| formula | method | relative energy E<sub>rel</sub> (reference: P21/c structure) [meV/atom] |
|---|---|---|
| cubic hafnium oxide | revPBE | 101.6 |